r2SCAN predicts that an O atom (bonded to 1 In and 2 Ga; 1.97 Å from the defect) at interstitial H (charge -1; as a hydroxyl; nearest metals Ga at 2.3 Å, Ga at 2.4 Å, Ga at 3.0 Å, Ga at 3.0 Å and Ga at 3.1 Å) in amorphous InGaZnO₄ with a low mass density of 5.53 g cm⁻³ (remark: not checked against measurements; a learned potential made the glass; metals trap two of the electrons, and in HSE06 such forms are almost never as stable as charge +1; includes a lasting rearrangement of the glass; without the cell's charged background, about 0.2 eV higher per unit of positive charge; with the core hole its sign may differ) has an initial-state O 1s core-level shift (CLS) from the mean O binding energy in the defect-free film of 0.26 eV and an initial-state O 1s core-level binding energy shift relative to the same atom in the defect-free structure of 0.10 eV.